alpha-Ti
functional: r2SCAN meta-GGA
remark: doubtful: it includes the strain energy of another functional's geometry
energy relative to the bcc structure: -144.8 meV/atom